Computed values

compound  space group  system  theory  result
Zr4Ru5Ga  P4/mmm, tetragonal  neutral V_Ga, 40-atom cell  r2SCAN+SOC  electronic DOS in a window of about ±0.4 eV centered on the Fermi energy 0.359 states/eV per atom
InGaNSb  Pmn21, orthorhombic  O_N, 1 in 8  GGA-PBEsol  electronic DOS in a window of about ±0.4 eV centered on the Fermi energy 0.231 states/eV per atom
Ca2AlF8  C2/m, monoclinic  -  mBEEF  electronic DOS in a window of about ±0.4 eV centered on the Fermi energy 1.099 states/eV per atom
SrLaCoH6  F-43m, cubic  Fe_Co, 1 in 8  r²SCAN  electronic DOS in a window of about ±0.4 eV centered on the Fermi energy 0.110 states/eV per atom; spin polarization near the Fermi level 16.69 %; total magnetization of the cell 15 Bohr magnetons; largest atomic spin magnetic moment 1.461 Bohr magnetons